Computed values

When NaMnCrTe2 in P-4m2 is calculated with r2SCAN meta-GGA, the formation energy is -0.61 eV/atom.
When SnSe in I4mm is calculated with r2SCAN+rVV10, the formation energy is -0.44 eV/atom. Measurements on SnSe (SOL-B) find a formation enthalpy of -22.6 kcal/mol (298 K).